Compound & Case & Method & Remark & Si-Cl distance in the transition state (breaking bond) [Å] & Magnitude of the transition state's imaginary frequency (rigid slab) [cm-1] & Net Bader charge on the adsorbate in the transition state [e] & Zero-point correction to the forward barrier [eV] \\
\hline
the reaction Si2Cl6* → SiCl2SiCl3* + Cl* on Si-terminated CoSi2(111) precovered with 5.4 CH2CHCH2 per nm² & 1.12 nm² cell & rev-vdW-DF2 & the barrier may be too high, as the path starts above the reactants' lowest state; the surface itself rearranges; the layer rearranges into a higher form than its reference, and a lower one may exist; the barrier may be too low, as DFT didn't follow the whole path & 2.61 & 150 & -0.63 & -0.05 \\
the reaction SiCl2* → SiCl* + Cl* on Rh(100) & - & rev-vdW-DF2 & the saddle is mainly another motion than the bond's breaking & 2.31 & 54 & 0.27 & -0.01 \\